First-principles data

| Formula | Symmetry | Case | experimental value | Functional | Remark | Result |
|---|---|---|---|---|---|---|
| L12 FeNi3 | #221 | - | ordered moment 2.99 μB (Cu3Au type, for Fe, ordered state) | DFT (PBE) | - | D(E) averaged from about 0.4 eV below to about 0.4 eV above EF 0.877 states/eV per atom; spin polarization near EF -60.36 %; largest local spin magnetic moment μ_spin 2.895 μ_B; free-carrier plasma energy averaged over all directions 5.871 eV; mean ρ0 × λ over crystal directions 8.464 10⁻¹⁶ Ω m² |
| HfSn2 | P6222 | Ti substituting for Hf, 11.1% Ti | - | r2SCAN meta-GGA | - | D(E) averaged from about 0.4 eV below to about 0.4 eV above EF 0.392 states/eV per atom |
| rhombohedral tetraaluminium tricarbide | #166 | - | formation enthalpy -50 kcal/mol, or -0.31 eV/atom | SevenNet-0+D3(BJ) (machine-learned potential) | - | formation energy from the elements -0.15 eV per atom |
| Cd2ZnSSe2 | I-4m2 | (100) surface, 8.4 Å film | - | DFT (PBE) | - | E_surf 0.30 J m⁻² |
| monoclinic HfZr2TiSi4 | #6 | - | - | DFT (PBEsol) | - | formation energy from the elements -0.93 eV per atom |
| rhombohedral PdNi4 | #166 | (10-11) surface, 8.9 Å slab | - | r2SCAN meta-GGA | - | E_vac − EF 4.62 eV |
| monoclinic BaSnO2 | #14 | (010) surface, 5.5 Å slab | - | DFT (PBE) | - | conduction band minimum below the vacuum level 0.35 eV |
| hexagonal MoRu3Si4 | #187 | - | - | DFT (PBEsol) | - | volume per atom 13.4 Å³/atom |
| rhombohedral GaAlO3 | #161 | (11-20) surface, 9.9 Å slab | - | PET-OMat-S+D3(BJ) (machine-learned potential) | - | E_surf 1.96 J m⁻² |
| rhombohedral ordered AlP0.4As0.6 | #160 | (11-20) surface, 6.0 Å slab | - | PBE+D4 | - | VBM depth below vacuum 5.42 eV |
| tetragonal Pd2LiBi | #123 | (110) surface, 7.2 Å slab | - | PET-OMat-S (machine-learned potential) | - | E_surf 0.51 J m⁻² |
| monoclinic ordered Mo0.25W0.75Te2 | #6 | - | - | r²SCAN+rVV10 | - | D(E) averaged from about 0.4 eV below to about 0.4 eV above EF 0.274 states/eV per atom |
| HfSiO4 | Cmmm | (010) surface, 9.8 Å film | - | DFT-LDA | - | computed direct gap Eg,dir 0.831 eV |
| monoclinic GeSi4C4Sn | #8 | neutral Vac_{C} defect (site 1 of 4), 30-site supercell, all Δμ = 0 relative to the elemental phases | - | BLYP | doubtful: it includes the strain energy of another functional's geometry | defect formation energy 0.84 eV |
| rhombohedral V2MnCoSb2 | #160 | (11-20) surface, 6.2 Å slab | - | r2SCAN meta-GGA | doubtful | E_vac − EF 4.33 eV |
| rhombohedral ordered Hg0.2Zn0.8S | #160 | (11-20) surface, 3.8 Å slab | - | DFT (PBEsol) | - | VBM depth below vacuum 5.99 eV |